Na2Sb4O11 in R-3c | hybrid DFT (HSE06) | calculated least direct gap 2.94 eV | calculated band gap with spin-orbit coupling 2.95 eV | density 5.91 g/cm³ | energy above competing phases 27 meV/atom
beta-mercury peroxide | hybrid DFT (HSE06) | calculated least direct gap 2.60 eV | density 8.09 g/cm³ | energy above competing phases 312 meV/atom
Ga2Ru in Fddd | hybrid DFT (HSE06) | calculated least direct gap 1.52 eV
Cd3HgTe4 in P-43m | hybrid DFT (HSE06) | calculated least direct gap 1.06 eV [experimental value: Cd0.75Hg0.25Te (alloy, F-43m): optical gap = 1.03 eV (film, electrodeposited, annealed at 300 C, optical absorption)]